Simulation summary

C2MnSc2 (C2/m) by DFT (PBEsol) => isotropic shear modulus μ (Hill approximation) 79.29 GPa, E_VRH 201.0 GPa, Poisson's ratio (Voigt–Reuss–Hill average) 0.268, polycrystalline longitudinal sound velocity 7.542 km/s, polycrystalline transverse sound velocity 4.249 km/s, Debye temperature from elastic wave velocities 602.1 K
Al3Cu12Ge (Im-3m) by PET-OMAD-S (machine-learned potential) => isotropic shear modulus μ (Hill approximation) 44.77 GPa, E_VRH 120.6 GPa, ω_max(Γ) of the simulation cell 289.7 cm^-1, energy of mixing ΔE_mix (reference states: Cu3Ge and Cu3Al, both in space group Pm-3m) -0.808 meV per atom, Poisson's ratio (Voigt–Reuss–Hill average) 0.347, polycrystalline longitudinal sound velocity 4.912 km/s
Cd2Zn2S3Se (R3m) by Stillinger-Weber (force field) => isotropic shear modulus μ (Hill approximation) 39.46 GPa, E_VRH 99.84 GPa, stiffness matrix element C11 125.1 GPa, stiffness matrix element C12 44.16 GPa, stiffness matrix element C13 41.23 GPa, stiffness matrix element C33 133.9 GPa
AsLa4N3 (Pm-3m) by DFT (PBEsol) => isotropic shear modulus μ (Hill approximation) 59.12 GPa, E_VRH 148.4 GPa, ω_max(Γ) of the simulation cell 253.0 cm^-1, Poisson's ratio (Voigt–Reuss–Hill average) 0.255, polycrystalline longitudinal sound velocity 5.206 km/s, polycrystalline transverse sound velocity 2.984 km/s
PdTi5 (Cmmm) by EAM (force field) => isotropic shear modulus μ (Hill approximation) 29.73 GPa, E_VRH 82.69 GPa, Poisson's ratio (Voigt–Reuss–Hill average) 0.391
HfTe4 (P4/mcc) by PET-OMAD-S (machine-learned potential) => isotropic shear modulus μ (Hill approximation) 23.98 GPa, E_VRH 58.02 GPa, stiffness matrix element C11 82.85 GPa, stiffness matrix element C12 13.31 GPa, stiffness matrix element C13 6.48 GPa, stiffness matrix element C33 81.76 GPa
Ag6CaLa2 (P6/mmm) by PET-OMat-S (machine-learned potential) => isotropic shear modulus μ (Hill approximation) 13.53 GPa, E_VRH 37.00 GPa, stiffness matrix element C11 87.40 GPa, stiffness matrix element C12 59.67 GPa, stiffness matrix element C13 38.14 GPa, stiffness matrix element C33 39.14 GPa
As5GaIn4 (I-4m2) by DFT (PBEsol) => isotropic shear modulus μ (Hill approximation) 28.43 GPa, E_VRH 73.25 GPa, stiffness matrix element C11 100.9 GPa, stiffness matrix element C12 26.56 GPa, stiffness matrix element C13 45.15 GPa, stiffness matrix element C33 83.17 GPa
Bi2GaHf6 (P-62m) by SevenNet-l3i5 (machine-learned potential) (remark: doubtful: it relaxed to a cell whose proportions differ from the given one's by over 8%) => isotropic shear modulus μ (Hill approximation) 30.01 GPa, E_VRH 81.53 GPa, stiffness matrix element C11 143.3 GPa, stiffness matrix element C12 85.33 GPa, stiffness matrix element C13 84.32 GPa, stiffness matrix element C33 95.85 GPa
Mo5Sc (Cmmm) by MACE-MPA-0 (machine-learned potential) => isotropic shear modulus μ (Hill approximation) 86.32 GPa, E_VRH 232.5 GPa, Poisson's ratio (Voigt–Reuss–Hill average) 0.347, polycrystalline longitudinal sound velocity 6.437 km/s, polycrystalline transverse sound velocity 3.116 km/s, Debye temperature from elastic wave velocities 410.9 K
half-Heusler GePtTi (F-43m) by HSE06 hybrid DFT => isotropic shear modulus μ (Hill approximation) 72.37 GPa, E_VRH 190.7 GPa, stiffness matrix element C11 238.6 GPa, stiffness matrix element C12 141.7 GPa, stiffness matrix element C44 94.71 GPa, Poisson's ratio (Voigt–Reuss–Hill average) 0.317
Cd2Zn2Se3Te (R3m) by Stillinger-Weber (force field) => isotropic shear modulus μ (Hill approximation) 30.94 GPa, E_VRH 79.52 GPa, stiffness matrix element C11 105.8 GPa, stiffness matrix element C12 41.93 GPa, stiffness matrix element C13 37.48 GPa, stiffness matrix element C33 109.8 GPa
CoNiPd (P3m1) by MACE-MPA-0 (machine-learned potential) => isotropic shear modulus μ (Hill approximation) 73.57 GPa, E_VRH 194.5 GPa, stiffness matrix element C11 300.1 GPa, stiffness matrix element C12 151.8 GPa, stiffness matrix element C13 105.8 GPa, stiffness matrix element C33 311.7 GPa
LaGaTeSe (Pm) by r2SCAN meta-GGA => isotropic shear modulus μ (Hill approximation) 31.75 GPa, E_VRH 79.05 GPa, Poisson's ratio (Voigt–Reuss–Hill average) 0.245, polycrystalline longitudinal sound velocity 3.873 km/s, polycrystalline transverse sound velocity 2.251 km/s, Debye temperature from elastic wave velocities 246.3 K
Ni5Ti (Cmmm) by SevenNet-l3i5 (machine-learned potential) => isotropic shear modulus μ (Hill approximation) 65.41 GPa, E_VRH 175.4 GPa, Poisson's ratio (Voigt–Reuss–Hill average) 0.341, polycrystalline longitudinal sound velocity 5.714 km/s, polycrystalline transverse sound velocity 2.808 km/s, Debye temperature from elastic wave velocities 417.3 K
Nb2O8TiW (Cmmm) by PET-OMAD-S (machine-learned potential) => isotropic shear modulus μ (Hill approximation) 96.40 GPa, E_VRH 255.5 GPa, Poisson's ratio (Voigt–Reuss–Hill average) 0.325, polycrystalline longitudinal sound velocity 7.446 km/s, polycrystalline transverse sound velocity 3.788 km/s, Debye temperature from elastic wave velocities 564.2 K
Co4IrTi (F-43m) by MACE-MPA-0 (machine-learned potential) => isotropic shear modulus μ (Hill approximation) 89.97 GPa, E_VRH 236.0 GPa, stiffness matrix element C11 325.7 GPa, stiffness matrix element C12 150.5 GPa, stiffness matrix element C44 91.58 GPa, Poisson's ratio (Voigt–Reuss–Hill average) 0.312
BaRhZn2 (R3m) by PET-OMat-S (machine-learned potential) => isotropic shear modulus μ (Hill approximation) 15.88 GPa, E_VRH 42.71 GPa, stiffness matrix element C11 97.08 GPa, stiffness matrix element C12 57.60 GPa, stiffness matrix element C13 15.05 GPa, stiffness matrix element C33 67.16 GPa
Cd3Mg2Se3Te2 (R3m) by PET-MAD-S 1.6 (machine-learned potential) => isotropic shear modulus μ (Hill approximation) 15.69 GPa, E_VRH 41.91 GPa, stiffness matrix element C11 67.10 GPa, stiffness matrix element C12 31.57 GPa, stiffness matrix element C13 27.93 GPa, stiffness matrix element C33 73.34 GPa
SSe3Ti5 (Cm) by PET-OMAD-S (machine-learned potential) => isotropic shear modulus μ (Hill approximation) 51.05 GPa, E_VRH 128.6 GPa, ω_max(Γ) of the simulation cell 351.9 cm^-1, energy of mixing ΔE_mix (reference states: Ti5Se4 and Ti5S4, both in space group I4/m) 1.660 meV per atom, Poisson's ratio (Voigt–Reuss–Hill average) 0.260, polycrystalline longitudinal sound velocity 5.364 km/s
LaNa2S3SbTe (Pm) by PET-OMAD-S (machine-learned potential) => isotropic shear modulus μ (Hill approximation) 13.87 GPa, E_VRH 35.67 GPa, ω_max(Γ) of the simulation cell 232.5 cm^-1, Poisson's ratio (Voigt–Reuss–Hill average) 0.286, polycrystalline longitudinal sound velocity 3.286 km/s, polycrystalline transverse sound velocity 1.798 km/s
S5SeZn6 (C222) by Stillinger-Weber (force field) => isotropic shear modulus μ (Hill approximation) 27.25 GPa, E_VRH 73.26 GPa, Poisson's ratio (Voigt–Reuss–Hill average) 0.344, polycrystalline longitudinal sound velocity 5.184 km/s, polycrystalline transverse sound velocity 2.525 km/s, Debye temperature from elastic wave velocities 308.9 K
Ag2S2SeSn (Cmc21) by PET-OMAD-S (machine-learned potential) => isotropic shear modulus μ (Hill approximation) 12.75 GPa, E_VRH 35.45 GPa, Poisson's ratio (Voigt–Reuss–Hill average) 0.390, polycrystalline longitudinal sound velocity 3.633 km/s, polycrystalline transverse sound velocity 1.543 km/s, Debye temperature from elastic wave velocities 178.4 K
NiCuTe (F-43m) by MACE-MPA-0 (machine-learned potential) => isotropic shear modulus μ (Hill approximation) 20.47 GPa, E_VRH 56.74 GPa, stiffness matrix element C11 105.0 GPa, stiffness matrix element C12 71.64 GPa, stiffness matrix element C44 23.45 GPa, Poisson's ratio (Voigt–Reuss–Hill average) 0.386
CdPbS2 (C2/m) by DFT (PBEsol) => isotropic shear modulus μ (Hill approximation) 28.57 GPa, E_VRH 75.07 GPa, Poisson's ratio (Voigt–Reuss–Hill average) 0.314, polycrystalline longitudinal sound velocity 3.871 km/s, polycrystalline transverse sound velocity 2.016 km/s, Debye temperature from elastic wave velocities 237.3 K
HgSe6Sn5 (C2/m) by PET-OMat-S (machine-learned potential) => isotropic shear modulus μ (Hill approximation) 14.59 GPa, E_VRH 39.50 GPa, Poisson's ratio (Voigt–Reuss–Hill average) 0.354, polycrystalline longitudinal sound velocity 3.169 km/s, polycrystalline transverse sound velocity 1.508 km/s, Debye temperature from elastic wave velocities 167.6 K
GeMg3Si (Pmc21) by PET-OMAD-S (machine-learned potential) => isotropic shear modulus μ (Hill approximation) 25.12 GPa, E_VRH 65.50 GPa, ω_max(Γ) of the simulation cell 317.1 cm^-1, energy of mixing ΔE_mix (reference states: Mg3Si2 and Mg3Ge2, both in space group P4/mbm) 3.087 meV per atom, Poisson's ratio (Voigt–Reuss–Hill average) 0.304, polycrystalline longitudinal sound velocity 5.471 km/s
Ca2Ge3O8 (C2/m) by DFT (PBEsol) => isotropic shear modulus μ (Hill approximation) 61.68 GPa, E_VRH 161.5 GPa, Poisson's ratio (Voigt–Reuss–Hill average) 0.309, polycrystalline longitudinal sound velocity 6.913 km/s, polycrystalline transverse sound velocity 3.633 km/s
Al5AsP3Sb (R3m) by DFT (PBEsol) => isotropic shear modulus μ (Hill approximation) 39.66 GPa, E_VRH 101.1 GPa, stiffness matrix element C11 134.5 GPa, stiffness matrix element C12 47.34 GPa, stiffness matrix element C13 40.09 GPa, stiffness matrix element C33 147.4 GPa
In3Te2SeS (P-1) by PET-OMat-S (machine-learned potential) => isotropic shear modulus μ (Hill approximation) 18.06 GPa, E_VRH 45.63 GPa, ω_max(Γ) of the simulation cell 207.1 cm^-1, Poisson's ratio (Voigt–Reuss–Hill average) 0.264, polycrystalline longitudinal sound velocity 3.081 km/s, polycrystalline transverse sound velocity 1.746 km/s
AuS2ScSeSn (Cmcm) by DFT (PBEsol) => isotropic shear modulus μ (Hill approximation) 23.74 GPa, E_VRH 61.69 GPa, Poisson's ratio (Voigt–Reuss–Hill average) 0.299, polycrystalline longitudinal sound velocity 3.650 km/s, polycrystalline transverse sound velocity 1.954 km/s, Debye temperature from elastic wave velocities 230.4 K
LiBa2RuO6 (Fm-3m) by SevenNet-0 (machine-learned potential) => isotropic shear modulus μ (Hill approximation) 39.45 GPa, E_VRH 102.7 GPa, stiffness matrix element C11 120.7 GPa, stiffness matrix element C12 68.83 GPa, stiffness matrix element C44 52.27 GPa, Poisson's ratio (Voigt–Reuss–Hill average) 0.301